compound & space group & case & functional & remark & result \\
\hline
Sr$_2$BaAl & No. 99 & lattice fixed to that of Sr$_2$CaAl & HISS & - & density of states N(E) averaged over approximately E$_F$ ± 0.2 eV 0.559 states/eV per atom; average v$_F$ 3.468 10⁵ m/s \\
Fe$_2$Ni$_2$Al & No. 166 & - & r2SCAN & without LO-TO splitting & maximum zone-center phonon frequency (no LO-TO splitting) 346 cm⁻¹ \\
AgBiF4 & I41/amd & +2.4% biaxial strain in the (001) plane, other dimensions held & PET-MAD-S 1.6 (machine-learned potential) & - & softest optical mode frequency at q = 0 (negative if unstable) 34.09 cm⁻¹ \\
Ti2SSeTe2 & Pm & - & HSE06+D3(BJ) & - & computed electronic band gap 0.0 eV \\
CuRh$_2$Zn & No. 119 & lattice fixed to that of IrRh$_2$Zn & PBEsol & - & bulk resistivity × MFP, basal plane 10.47 10⁻¹⁶ Ω m²; c-axis resistivity–mean free path product 12.78 10⁻¹⁶ Ω m² \\
NaScSe$_2$ & No. 166 & - & PBEsol & without LO-TO splitting & maximum zone-center phonon frequency (no LO-TO splitting) 283 cm⁻¹ \\
ordered ZrSe$_{0.25}$S$_{0.75}$ & No. 107 & - & optB88-vdW & - & density of states N(E) averaged over approximately E$_F$ ± 0.4 eV 0.634 states/eV per atom \\
TaNi$_2$Si$_2$ & No. 139 & - & PET-OMat-S (machine-learned potential) & - & softest optical mode frequency at q = 0 (negative if unstable) 132.5 cm⁻¹ \\